DFT results

unsupported 6-cation-layer (001) slab cleaved from ferroelectric o-ZrO2 (Pca21), polar axis: c, cell area: 27 Å², HCl uptake: 1 per face per cell, face labels: as-cut polarization
functional: r2SCAN+rVV10
remark: not checked against measurements; the film left that phase as it relaxed, and what it became depends on the search
mean bond length of Cl bound to 1 cation (at the polarization's negative face): 2.50 Å
mean Bader charge of Cl bound to 1 cation (at the polarization's negative face): -0.70 e